First-principles data

Hdmap adsorbed on Al-terminated NiAl(100), Hdmap: 1-dimethylamino-2-propanol by r²SCAN+rVV10//rev-vdW-DF2 (remark: the same calculation in rev-vdW-DF2 missed its lab check on binding energies) → harmonic free energy of adsorption at 10 Pa (200 °C) -0.34 eV, harmonic free energy of adsorption at 10 Pa (300 °C) -0.04 eV, harmonic free energy of adsorption at 10 Pa (400 °C) 0.25 eV
α-cristobalite SiO2(101) with a single-silanol density of 4.9 nm⁻², band of the O-H stretch of OH bonded to Ta (one mode per cell) at the reacting site after the step Ta-O-H* + HfCl4 → Ta-O-HfCl3* + HCl (earlier: TaCl5 binds at O-H and loses Cl as HCl, then H2O replaces the grafted group's Cl with OH, releasing HCl (four times)), 1.6 nm² cell by rev-vdW-DF2 (remark: not checked against measurements; the product may have lower forms) → infrared intensity (per cell, field normal to the surface) 26 km/mol
amorphous indium zinc oxide with an atomic In:Zn ratio of 5:1, O atom (bonded to 1 In and 3 Zn; 3.85 Å from the defect) at interstitial H (charge +1; as a hydroxyl; nearest metals Zn at 2.4 Å, In at 2.6 Å, Zn at 2.7 Å, In at 2.7 Å and In at 2.8 Å) by DFT-r2SCAN (remark: such values missed their lab check; a learned potential made the glass; the sign means little, as η is near 1) → quadrupole coupling C_Q of ¹⁷O -2.86 MHz, field-gradient asymmetry η 0.90
excess Zn atom in non-crystalline Ru50Zr50, relaxed from the largest voids, mean over sites by RPBE on r²SCAN geometries (remark: the same calculation in r2SCAN missed its lab check; a learned potential made the glass; single hops understate the barrier to diffusion) → barrier of the easiest single hop 0.77 eV